First-principles data

[HSE06+D3(BJ)] CH3Cl (P21/c), at 2 GPa: calculated Eg = 7.00 eV
[DFT-PBEsol] InSc2CSn (P4/mmm, #123), lattice parameters set to AgSc2CSn values: DOS within ~0.2 eV of EF = 0.402 states/eV per atom
[RPA@r2SCAN] PdMnO2 (R-3m, #166): ΔEf = -1.34 eV atom⁻¹
[PET-OMat-S (machine-learned potential)] Pb4P5N3 (R3, #146) (remark: without LO-TO splitting): highest Γ-point phonon frequency = 871 cm^-1
[DFT-r2SCAN] RhCo7 (P-6m2, #187), under biaxial strain of +1.2% in the (11-20) plane: atomic volume = 11.3 Å3/atom
[SOGGA] TiAu2 (I4/mmm, #139), under biaxial strain of -1.5% in the (110) plane: DOS within ~0.2 eV of EF = 0.617 states/eV per atom, average Fermi velocity = 1.864 10⁵ m/s, spin polarisation of the electronic states near the Fermi level = 22.48 %, maximum atom-resolved spin moment = 0.168 Bohr magnetons, energy difference ΔE with respect to the unstrained lattice = 10.23 meV per atom, avg. in-plane stress (+ = tension) = -6.769 GPa
[DFT-HSE06] ScTiPbN (P-6m2, #187) (remark: doubtful: it includes the strain energy of another functional's geometry): total energy with respect to the P-3m1 configuration with 0% unlike-atom pairs = 21.32 meV per atom
[HSE12s] TiTa2NiSi4 (Pmm2, #25), pressurized to 3 GPa: atomic volume = 14.2 Å3/atom